Calculated properties

1. MgBeZn2S4 (space group I-42m): PET-OMat-S (machine-learned potential) formation energy per atom -1.0 eV per atom
2. Sr4Cu4TeSSe4 (space group P-1): LDA (remark: doubtful: it includes the strain energy of another functional's geometry) formation energy per atom -1.1 eV per atom
3. CsSbH (space group C2/m): PET-MAD-S 1.6 (machine-learned potential) formation energy per atom -0.3 eV per atom
4. intermetallic Ni2CuAl3 (space group P3m1): HSE06 formation energy per atom -0.2 eV per atom